Computed values

Sc$_3$Hf$_3$MnTe$_2$ [P-62m] / r2SCAN+rVV10 (remark: doubtful) / μ$_{orb}$ of the most magnetic element: -0.034 μB